DFT (PBE) run on BaMg₂As₂ (I4/mmm) finished: net moment = 0.00 μB/atom
r2SCAN+U run on Li3Fe2As3O8 (Pm) finished: net moment = 0.00 μB/atom
DFT (PBE) run on Na₂CaBr₄ (Fd3̄m) finished: net moment = 0.00 μB/atom
r2SCAN+rVV10 run on ZnIn₂Br₄ (P2₁) finished: net moment = 0.00 μB/atom
DFT (r2SCAN) run on Ba₃CdSn₂ (P3̄m1) finished: net moment = 0.00 μB/atom
DFT (r2SCAN) run on CuBe₂F₆ (C2/c) (remark: the magnetic order is undecided) finished: net moment = 0.11 μB/atom
DFT (r2SCAN) run on ZrGeTe (Pnma) finished: net moment = 0.00 μB/atom
DFT (PBE) run on NaAuBr₂ (R3̄m) finished: net moment = 0.00 μB/atom
DFT (r2SCAN) run on Sr₃VN₃ (Cmcm) finished: net moment = 0.00 μB/atom
DFT (r2SCAN) run on MgBe₅P₄ (R3m) finished: net moment = 0.00 μB/atom
r2SCAN+U run on BaSrCoWO6 (F-43m) finished: net moment = 0.00 μB/atom
DFT (PBE) run on ScAl (Fd3̄m) finished: net moment = 0.00 μB/atom